First-principles data

| compound | case | theory | remark | result |
|---|---|---|---|---|
| wurtzite GaN with Gd on 16.7% of the cation sites | (0001) film at -1% biaxial strain, one quasi-random Ga40Gd8N48 cell, lowest unconstrained path found for polarization reversal in 48 formula units | HSE06 on r²SCAN+rVV10 geometries | 4f levels left out | calculated band-gap energy (at the transition state) 2.90 eV |
| La-Ta co-doped m-Hf$_{0.5}$Zr$_{0.5}$O$_{2}$ (P21/c), 12.5 cat% La and 12.5 cat% Ta | no applied stress, one SQS realization with cell contents Hf$_{12}$Zr$_{12}$La$_{4}$Ta$_{4}$O$_{64}$ | DFT-HSE06 | not checked against measurements | calculated band-gap energy (counting any defect levels) 5.04 eV |
| perovskite SrTiO3 with 1 Sc for Ti and 1 Nb for Ti in 8 formula units | lowest arrangement found, stress-free, space group P1 | DD-PBE0 on r²SCAN+rVV10 geometries | not checked against measurements; functionals give different space groups | calculated band-gap energy 3.37 eV |
| La,Y-codoped polar orthorhombic (Pca2_1) Hf$_{0.5}$Zr$_{0.5}$O$_{2}$ with La on 6.25% and Y on 6.25% of the cation sites and compensating vacancies on 3.12% of the O sites | no applied stress, one quasirandom Hf$_{14}$Zr$_{14}$La$_{2}$Y$_{2}$O$_{62}$ supercell, lowest-energy route found for polarity inversion of 32 f.u., path unconstrained | HSE06 on r²SCAN+rVV10 geometries | the saddle is unconfirmed | calculated band-gap energy (at the transition state) 4.81 eV |
| polar Pca2₁ phase of HfO$_{2}$ with 6.25 cat.% Sc and compensating vacancies on 1.56% of O sites | (111)-oriented film at +3% biaxial strain, single Hf$_{30}$Sc$_{2}$O$_{63}$ special quasirandom structure | HSE06 on r²SCAN+rVV10 geometries | not checked against measurements | calculated band-gap energy (counting any defect levels) 5.21 eV |
| (La,Y):ZrO$_{2}$, tetragonal P42/nmc, 6.25% La plus 6.25% Y cation-site substitution with compensating vacancies on 3.12% of O sites | no applied stress, one SQS realization with cell contents Zr$_{28}$La$_{2}$Y$_{2}$O$_{62}$ | r²SCAN+rVV10 | not checked against measurements | calculated band-gap energy (counting any defect levels) 4.39 eV |
| rock salt GaN with Zn on 18.8% of the cation sites and compensating vacancies on 6.25% of the N sites | stress-free, one quasi-random Ga39Zn9N45 cell | r²SCAN+rVV10 | the same calculation in HSE06 missed its lab check | calculated band-gap energy (counting any defect levels) 1.26 eV |
| Ca-substituted perovskite BaZrO$_{3}$ (6 Ca on Ba sites per 8 formula units) | single SQS, zero stress, space group P42mc | DD-PBE0 on r²SCAN+rVV10 geometries | not checked against measurements | calculated band-gap energy 5.68 eV |
| layered hexagonal (held flat) GaN with Zn on 25% of the cation sites and Hf on 25% of the cation sites | stress-free, one quasi-random Ga24Zn12Hf12N48 cell | HSE06 on r²SCAN+rVV10 geometries | this method missed its lab check | calculated band-gap energy (counting any defect levels) 2.15 eV |
| Ca-V co-doped wurtzite AlN with 4.17% Ca and 2.08% V on the cation sites | no applied stress, one quasirandom Al$_{45}$Ca$_{2}$VN$_{48}$ supercell, lowest-energy route found for polarity inversion of 48 f.u., path unconstrained | HSE06 on r²SCAN+rVV10 geometries | - | calculated band-gap energy (at the transition state) 2.57 eV |
| NaCl-type MgO–BeO superlattice with (001) orientation | 2 and 1 cation planes in turn, stress-free, space group Cc | DD-PBE0 on r²SCAN+rVV10 geometries | not checked against measurements; the rock-salt cell is probably only metastable; functionals give different forms of the rock-salt cell; functionals give different space groups | calculated band-gap energy 7.80 eV |
| Ga:Hf$_{0.5}$Zr$_{0.5}$O$_{2}$ in the antipolar Pbca phase, 6.25 cation% Ga, with compensating V_O on 1.56% of O sites | on a (111) polar-phase template at -3% epitaxial strain, in its own energetically favored orientation, one Hf$_{15}$Zr$_{15}$Ga$_{2}$O$_{63}$ quasirandom configuration | HSE06 on r²SCAN+rVV10 geometries | not checked against measurements | calculated band-gap energy (counting any defect levels) 4.97 eV |
| tetragonal (P42/nmc) ZrO2 with Y on 12.5% of the cation sites and compensating vacancies on 3.12% of the O sites, with the dopants filling adjacent cation planes in turn, normal to the polar phase's b axis | stress-free, Zr28Y4O62 cell | DFT (LDA) | not checked against measurements | calculated band-gap energy (counting any defect levels) 3.87 eV |
| rutile TiO2 with 2 Bi for Ti and 1 O vacancy in 16 formula units | lowest arrangement found, stress-free, space group Cm | r²SCAN+rVV10 | not checked against measurements; the rutile cell can't hold a distortion that may lower it | calculated band-gap energy 2.16 eV |
| zinc blende AlN co-doped with 25% Zn and 25% Si on the cation sites | no applied stress, one SQS realization with cell contents Al$_{24}$Zn$_{12}$Si$_{12}$N$_{48}$ | HSE06 on r²SCAN+rVV10 geometries | this method missed its lab check | calculated band-gap energy (counting any defect levels) 3.22 eV |
| erbium-doped tetragonal HfO$_{2}$ (space group P42/nmc) with Er on 18.8% of its cation sites and compensating vacancies on 4.69% of its O sites | no applied stress, one SQS realization with cell contents Hf$_{26}$Er$_{6}$O$_{61}$ | DFT (LDA) | not checked against measurements; the tetragonal cell is distorted, and is tetragonal only on average; nearer to cubic than to tetragonal; 4f levels left out | calculated band-gap energy (counting any defect levels) 4.12 eV |
| polar orthorhombic (Pca21) ZrO2 with Ba on 3.12% of the cation sites and compensating vacancies on 1.56% of the O sites | (001) film at +1% biaxial strain, one quasi-random Zr31BaO63 cell | HSE06 on r²SCAN+rVV10 geometries | not checked against measurements | calculated band-gap energy (counting any defect levels) 5.23 eV |
| HfSe$_{2}$ monolayer on a polar single-layer CuInP$_{2}$Se$_{6}$ substrate | cells: √3×√3 on 1×1, rotation: 30°, strained to fit: polar layer, its dipole: toward HfSe$_{2}$, its contact side: with Cu | r²SCAN+rVV10 | not checked against measurements | calculated band-gap energy 0.81 eV |
| wurtzite Al$_{0.83}$Sc$_{0.17}$N with 16.7% La on the cation sublattice | no applied stress, one SQS realization with cell contents Al$_{32}$Sc$_{8}$La$_{8}$N$_{48}$ | DFT (LDA) | the same calculation in HSE06 missed its lab check | calculated band-gap energy (counting any defect levels) 2.15 eV |
| wurtzite ZnO with 33.3% Mg on the cation sublattice | (0001) film biaxially strained by +1%, one Zn$_{32}$Mg$_{16}$O$_{48}$ SQS, P reversal in 48 f.u., lowest path found, path unconstrained | HSE06 on r²SCAN+rVV10 geometries | - | calculated band-gap energy (at the transition state) 3.35 eV |
| Ca-Ti co-doped wurtzite Al$_{0.75}$Sc$_{0.25}$N with 8.33% Ca and 8.33% Ti on the cation sites | no applied stress, one SQS realization with cell contents Al$_{28}$Sc$_{12}$Ti$_{4}$Ca$_{4}$N$_{48}$ | DFT-r2SCAN | the same calculation in HSE06 missed its lab check | calculated band-gap energy (counting any defect levels) 1.94 eV |
| wurtzite AlN with 4.17% B on the cation sublattice | (0001)-oriented film at +2% biaxial strain, single Al$_{46}$B$_{2}$N$_{48}$ special quasirandom structure | DFT (LDA) | the same calculation in HSE06 missed its lab check | calculated band-gap energy (counting any defect levels) 4.04 eV |
| Al-W co-doped m-ZrO$_{2}$ (P21/c), 6.25 cat% Al and 3.12 cat% W | no applied stress, one SQS realization with cell contents Zr$_{29}$Al$_{2}$WO$_{64}$ | DFT-HSE06 | not checked against measurements | calculated band-gap energy (counting any defect levels) 4.12 eV |
| wurtzite AlN with 29.2% Sc on the cation sublattice | no applied stress, one SQS realization with cell contents Al$_{34}$Sc$_{14}$N$_{48}$ | DFT-HSE06 | this method missed its lab check | calculated band-gap energy (counting any defect levels) 4.67 eV |
| Mg-Si co-doped wurtzite GaN with 16.7% Mg and 16.7% Si on the cation sites | no applied stress, one SQS realization with cell contents Ga$_{32}$Mg$_{8}$Si$_{8}$N$_{48}$ | DFT-PBEsol | the same calculation in HSE06 missed its lab check | calculated band-gap energy (counting any defect levels) 1.62 eV |
| vacancy-compensated Al-doped Hf$_{0.5}$Zr$_{0.5}$O$_{2}$ (monoclinic, P21/c) with 18.8% Al on cation sites and 4.69% vacancies on O sites | no applied stress, one SQS realization with cell contents Hf$_{13}$Zr$_{13}$Al$_{6}$O$_{61}$ | DFT-HSE06 | not checked against measurements | calculated band-gap energy (counting any defect levels) 5.55 eV |
| polar orthorhombic (Pca21) HfO$_{2}$ with Ce on 6.25% of the cation sites | on a (001) polar-phase template at -1% epitaxial strain, in its own energetically favored orientation, one Hf$_{30}$Ce$_{2}$O$_{64}$ quasirandom configuration | DFT-r2SCAN | not checked against measurements | calculated band-gap energy (counting any defect levels) 2.39 eV |
| N-doped m-ZrO$_{2}$ (P21/c), 6.25% of anion sites substituted, with 3.12% compensating O vacancies | fully relaxed Zr$_{32}$O$_{58}$N$_{4}$ supercell | DFT-HSE06 | not checked against measurements | calculated band-gap energy (counting any defect levels) 4.43 eV |
| Ce-doped t-Hf$_{0.5}$Zr$_{0.5}$O$_{2}$ (P42/nmc, 6.25% Ce on cation sites) | on a (111) polar-phase template at +1% epitaxial strain, in its own energetically favored orientation, one Hf$_{15}$Zr$_{15}$Ce$_{2}$O$_{64}$ quasirandom configuration | HSE06 on r²SCAN+rVV10 geometries | not checked against measurements | calculated band-gap energy (counting any defect levels) 4.23 eV |
| polar Pca2₁ phase of ZrO$_{2}$ with 6.25 cat.% Ba and compensating vacancies on 3.12% of O sites | no applied stress, one SQS realization with cell contents Zr$_{30}$Ba$_{2}$O$_{62}$ | HSE06 on r²SCAN+rVV10 geometries | not checked against measurements | calculated band-gap energy (counting any defect levels) 5.21 eV |
| monoclinic (P21/c) HfO2 with Sr on 3.12% of the cation sites and compensating vacancies on 1.56% of the O sites | clamped to the polar phase's (001) plane at +2% biaxial strain, in its own lowest orientation, one quasi-random Hf31SrO63 cell | HSE06 on r²SCAN+rVV10 geometries | not checked against measurements | calculated band-gap energy (counting any defect levels) 5.42 eV |
| polar orthorhombic (Pca21) Hf0.5Zr0.5O2 with Ge on 6.25% of the cation sites | (001) film at +2% biaxial strain, one quasi-random Hf15Zr15Ge2O64 cell, uniform polarization reversal through the tetragonal structure | HSE06 on r²SCAN+rVV10 geometries | the tetragonal structure is distorted | calculated band-gap energy (at the transition state) 5.54 eV |